Computed values

Calculations on monoclinic P21/c Hf0.5Zr0.5O2 with 6.25% cation-site Sc doping and 1.56% of O sites vacant for charge compensation (-1% biaxial strain relative to the polar phase's (111) plane, lowest-energy orientation for this phase, one Hf15Zr15Sc2O63 SQS cell) with r²SCAN+rVV10 (remark: the monoclinic phase is strongly distorted) yield an ECN of Sc of 5.8, a mean Sc bond length of 2.123 angstrom, an ECN of Hf of 6.3, a mean Hf bond length of 2.113 angstrom, an ECN of Zr of 6.3 and a mean Zr bond length of 2.128 angstrom.